amorphous InGaZnO4 (cooled at 270 K/ps), O atom (bonded to 1 In, 1 Ga and 1 Zn at 1.82 to 2.11 Å), defect-free, quenched sample 8 by DFT-r2SCAN (remark: such values missed their lab check; a learned potential made the glass; the sign means little, as η is near 1) → ¹⁷O NMR quadrupolar coupling parameter C_Q 2.38 MHz, asymmetry parameter of the nuclear quadrupole interaction 0.93